formula, space group, system, theory, remark, result
tetragonal NaSbO3 (sodium antimonate), P4/mbm, -, BLYP, doubtful, hole mass (harmonic mean over directions) 1.288 m_e
rhombohedral InAlPAs, R3m, (0001) in-plane biaxial strain of -1.5%, DFT-r2SCAN, -, hole mass (harmonic mean over directions) 0.215 m_e
monoclinic Ge2ZrTiO8, P2, -, DFT-r2SCAN, doubtful, hole mass (harmonic mean over directions) 3.039 m_e
Al2PAs, Cm, -, DFT-r2SCAN, -, hole mass (harmonic mean over directions) 0.318 m_e
GaAl4P5, Imm2, +0.5% uniaxial strain along [010], PBE+D3(BJ), -, hole mass (harmonic mean over directions) 0.323 m_e
monoclinic K2SnGeCl6, Pm, (100) in-plane biaxial strain of +0.75%, DFT-PBEsol, doubtful, hole mass (harmonic mean over directions) 0.697 m_e
InGaO3, R32, +1% biaxial strain in the (0001) plane, DFT-PBEsol, doubtful, hole mass (harmonic mean over directions) 2.012 m_e
SrIn2S4, Cccm, +4.5% shear strain between [010] and [100], DFT-PBE, -, hole mass (harmonic mean over directions) 0.902 m_e; energy relative to the unstrained cell 2.788 meV/atom; shear stress 0.741 GPa